{"compound": "near-interface hydrogen interstitial in HfO2/SiO2/strained Si0.5Ge0.5(001) (lattice-matched in plane to Si)", "system": "3.0 Å into the amorphous SiO2 from interface 2, the first interface of SiO2 with HfO2, bonded to 1 O at charge +1, bonded to 1 Si at charge -1", "method": "HISS", "remark": "one site in one model; one charge is only metastable; a lower state of another sort isn't counted; the same calculation in HSE06 missed its lab check", "+1/-1 CTL relative to the Si0.5Ge0.5 VBM [eV]": -0.22}